- reaction cyclo[CH2CH2CHCHCH]* → CpH* + H* on Al/Cu-terminated θ-CuAl2(101): r2SCAN+rVV10//rev-vdW-DF2 (remark: the same calculation in rev-vdW-DF2 missed its lab check) forward activation barrier from the adsorbed reactant 0.81 eV